## NbCr3C4 (No. 42)
rMS-RPBEl results
remark: doubtful: it includes the strain energy of another functional's geometry
formation energy: 0.09 eV/atom

## LaRuAl (No. 12)
r²SCAN results
density of states within about 0.2 eV of the Fermi level: 0.585 states/eV per atom
shear modulus (Hill average): 33.09 GPa
Young's modulus (Hill average): 86.30 GPa
Poisson's ratio (Hill average): 0.304
longitudinal speed of sound in a polycrystal: 4.199 km/s
transverse speed of sound in a polycrystal: 2.228 km/s